Calculated properties

- monoclinic HfO2, complex of silicon incorporated on the hafnium sublattice and an oxygen vacancy: DFT (r2SCAN) (remark: some electrons of Si_Hf–v_O(-4) may be the host's own; some electrons of Si_Hf(-2) may be the host's own) binding energy (positive if they attract) (Si_Hf(-2) + v_O(-2) → Si_Hf–v_O(-4)) 1.30 eV